When Ga on Ge's site in zinc-blende GeSi (F-43m) (ordered model, charge -1) is calculated with PBEsol, the interatomic separation r(Ga-Si) for the 4 Si atoms closest to Ga is 2.38 angstrom and the Ga–Si bond-stretching force constant (4 nearest Si neighbours) is 7.0 eV/Å².